{"compound": "Sc2ZrN", "space_group": "Immm", "system": "(105) surface", "method": "r2SCAN meta-GGA", "work function φ [eV]": 2.92}
{"compound": "KO8Pa3", "space_group": "R-3m", "method": "r²SCAN+rVV10", "volumetric mass density [g/cc]": 8.39, "signed distance to the hull of all other phases (positive above) [meV atom⁻¹]": 80, "cohesive energy per atom [eV/atom]": 7.31}
{"compound": "Cu4Si", "space_group": "P213", "method": "HSE06 hybrid DFT", "calculated band gap Eg [eV]": 0.00}
{"compound": "CoPd2", "space_group": "P4/nmm", "system": "H interstitial defect", "method": "r2SCAN meta-GGA", "remark": "in a cell of 24 atoms", "Eb of one added H atom [eV]": 0.18, "volume change on inserting one H atom [Å^3]": 3.3}
{"compound": "Cs2F2O11Sr3Ti4", "space_group": "Fmm2", "method": "r²SCAN+rVV10", "average volume per atom [Å^3/atom]": 13.6}
{"compound": "Pd9Zn3B", "space_group": "P-3m1", "method": "r2SCAN meta-GGA", "formation enthalpy [eV/atom]": -0.37}
{"compound": "Ca2La3Ge3", "space_group": "P63/mcm", "system": "(10-12) surface", "method": "r2SCAN meta-GGA", "work function φ [eV]": 3.07}
{"compound": "Mg5Zn2O7", "space_group": "Pmmn", "method": "r2SCAN meta-GGA", "bulk modulus B [GPa]": 174}
{"compound": "Cl3FGa4H8O8", "space_group": "P1", "method": "r2SCAN meta-GGA", "magnetization M [μB/atom]": 0.00}
{"compound": "OsSc2Si2", "space_group": "C2/m", "method": "r2SCAN meta-GGA", "volumetric mass density [g/cc]": 6.48, "signed distance to the hull of all other phases (positive above) [meV atom⁻¹]": 10, "cohesive energy per atom [eV/atom]": 5.98, "total DOS at the Fermi energy [per eV per atom]": 0.51}
{"compound": "Cu2La2SeTe3", "space_group": "P21", "method": "HSE06 hybrid DFT", "calculated direct gap Eg^dir [eV]": 1.12, "calculated band gap in the presence of spin-orbit coupling [eV]": 0.89}
{"compound": "Ca3CuLiO6", "space_group": "R-3c", "method": "r2SCAN meta-GGA", "average volume per atom [Å^3/atom]": 11.2}